DFT results

compound  symmetry  system  method  remark  electron affinity (EA) [eV]
Li2SiO3  Cmc2_1  (110)-oriented surface, 14.0 Å thick  PBEsol+D3(BJ)  -  1.34
NaAg4Cl5  I4/mmm  (100) surface, 7.7 Å film  r2SCAN meta-GGA  -  3.90
Li2O  P4_2/mnm  (001)-oriented surface, 13.8 Å thick  SCAN  -  1.48
In3BAs2Sb2  Cm  (010)-oriented surface, 10.5 Å thick  HSE06 hybrid DFT  -  3.87
Al5P2Sb3  Imm2  (100) surface, 8.3 Å film  DFT (PBEsol)  -  4.26
CsHgBrI2  P2_1/m  (010)-oriented surface, 10.1 Å thick  HISS  -  3.32
Sn3Se4  C2/m  (001)-oriented surface, 6.2 Å thick  r²SCAN+rVV10  -  4.06
CdInSbSe  -  (11-20) film, about 9 Å thick (on the ordered crystal's own axes), with As for the outermost Sb  HISS+SOC  -  3.87
Y2PtAs2  -  (11-20) slab, about 8 Å thick, orientation given in the ordered crystal's axes, with nickel in place of the outermost platinum  DFT (PBEsol)  -  3.35
ScSb3Se4Te2  Pm  two-dimensional (2D) nanosheet, thickness of 2 layers  MVS  doubtful  3.53
RbCaCl3  I4/mcm  (100)-oriented surface, 11.0 Å thick  HSE06 hybrid DFT  -  1.85
Ag2ClBr  I-42d  (110)-oriented surface, 4.2 Å thick  HSEsol  -  3.51
Be2HgZnS4  Cm  (010)-oriented surface, 9.2 Å thick  r²SCAN-L  -  3.60
WMo2S3Te3  Cm  sheet, 1 layer  r²SCAN+D3(BJ)  doubtful  4.83
Tl4ZrTe4  C2/m  (110)-oriented surface, 4.0 Å thick  DFT (PBEsol)  -  4.07
WMoS2Te2  P2/m  two-dimensional (2D) nanosheet, thickness of 2 layers  HISS  -  4.88